Computed values

crystal	space group	theory	result
CuCd2P2O8	P-1, No. 2	hybrid DFT (HSE06)	theoretical minimum direct band gap 4.13 eV
Re2Yb5O12	C2/m, No. 12	hybrid DFT (HSE06)	theoretical minimum direct band gap 0.44 eV
(H3O)Cl·5H2O	Pbcm, No. 57	hybrid DFT (HSE06)	theoretical minimum direct band gap 6.83 eV; theoretical E_g^SOC 6.77 eV
GdRaSi4N7	P6_3mc, No. 186	DFT (r2SCAN)	theoretical minimum direct band gap 3.39 eV; theoretical E_g^SOC 3.15 eV
RbLiCoO3	Cmcm	hybrid DFT (HSE06)	theoretical minimum direct band gap 1.89 eV
C13H12O2S2	P2_1, No. 4	hybrid DFT (HSE06)	theoretical minimum direct band gap 3.58 eV; theoretical E_g^SOC 3.58 eV
CuNa5O2S	P4/mmm, No. 123	hybrid DFT (HSE06)	theoretical minimum direct band gap 3.42 eV; theoretical E_g^SOC 3.10 eV
AuAgSe	P2_1, No. 4	hybrid DFT (HSE06)	theoretical minimum direct band gap 0.50 eV; theoretical E_g^SOC 0.00 eV
AgCs4I2Cl	P2/m, No. 10	hybrid DFT (HSE06)	theoretical minimum direct band gap 2.66 eV; theoretical E_g^SOC 2.63 eV; theoretical smallest direct gap including spin–orbit coupling (SOC) 2.66 eV
CsBiVCl6	P312	hybrid DFT (HSE06)	theoretical minimum direct band gap 3.22 eV; theoretical E_g^SOC 2.16 eV
MoRbBr3Cl3	Cm, No. 8	hybrid DFT (HSE06)	theoretical minimum direct band gap 1.21 eV
ordered Rb0.5K1.5AgAs	Pm, No. 6	r²SCAN+rVV10	theoretical minimum direct band gap 1.51 eV
MnRa2As2	Ibam, No. 72	hybrid DFT (HSE06)	theoretical minimum direct band gap 1.29 eV; theoretical E_g^SOC 1.30 eV
GdKFr2I6	Fm-3m, No. 225	hybrid DFT (HSE06)	theoretical minimum direct band gap 4.12 eV; theoretical E_g^SOC 3.78 eV
UPbNa2Se4	P2/m, No. 10	hybrid DFT (HSE06)	theoretical minimum direct band gap 2.00 eV
CuScSnS3	P21/m	hybrid DFT (HSE06)	theoretical minimum direct band gap 1.83 eV; theoretical E_g^SOC 1.78 eV; theoretical smallest direct gap including spin–orbit coupling (SOC) 1.83 eV